When a nanosheet of Cu2MnBr6 (with the lattice vectors of Cu2ReBr6) is calculated with DFT-PBEsol, the net magnetic moment is 0.3 μB per atom.
When Mn3BN3 in P4/mmm, tetragonal is calculated with DFT-PBE, the net magnetic moment is 1.2 μB per atom.